Simulation summary

At the mBEEF level, Pd2Ge2S4TeSe in Cm (remark: doubtful: it includes the strain energy of another functional's geometry) shows a ΔE_mix vs. C2/m PdGeS2Se and C2/m PdGeS2Te of 1.193 meV/atom.